| compound | system | theory | remark | molecular E<sub>ads</sub>, negative for exothermic adsorption [eV] |
|---|---|---|---|---|
| bare (0001) face of ruthenium | bis(ethylcyclopentadienyl)ruthenium adsorbed on a full inhibitor layer of methanesulfonic acid (bound by MeSO3H → CH3SO3* + ½ H2; 5.7 per nm²), less one molecule per cell,, A = 1.57 nm² per cell | r2SCAN+rVV10 | not checked against measurements | -0.86 |
| amorphous Si3N4 with 4.3 NH2 and 4.3 NH per nm² | bis(ethylcyclopentadienyl)ruthenium adsorbed on a full inhibitor layer of benzoic acid (bound by PhCOOH + NH2* → C7H5O2* + NH3; 4.3 per nm²), less one molecule per cell,, 1.16 nm² cell | optB88-vdW//r2SCAN+rVV10 | not checked against measurements; one patch of a glass that a learned potential made; the slab has a lower form | -1.05 |